DFT results

We ran an index that was given by hand on half-Heusler HfCoSb (gap: HSE06, wavelength: 365, period: 100, width: 30, height: 150) (remark: with an index that was given by hand) and found that its wire-grid transmittance at 365 nm is 58 %, its film's refractive index n at 365 nm is 4.02 and its film's extinction coefficient k at 365 nm is 2.49.
When Rh3Ir5Sb8Se6S2 (R3) is calculated with Meep, on r²SCAN with the gap of HSE06, the wire-grid transmittance at 365 nm is 58 %.
When ZrRuRhAl (F-43m) is calculated with Meep, on r²SCAN, the wire-grid transmittance at 365 nm is 58 %.
We ran an index that was given by hand on YTaIr2Sb2 (I-42d) (gap: HSE06, wavelength: 365, period: 100, width: 30, height: 150) (remark: with an index that was given by hand) and found that its wire-grid transmittance at 365 nm is 58 %, its film's refractive index n at 365 nm is 4.02 and its film's extinction coefficient k at 365 nm is 2.49.
We ran an index that was given by hand on TiWRe2 (Fm-3m) (gap: HSE06, wavelength: 365, period: 100, width: 30, height: 150) (remark: with an index that was given by hand) and found that its wire-grid transmittance at 365 nm is 58 %, its film's refractive index n at 365 nm is 4.02 and its film's extinction coefficient k at 365 nm is 2.45.
We ran Meep, on r²SCAN on Ti3W2ReSi12 (C222) and found that its wire-grid transmittance at 365 nm is 58 %.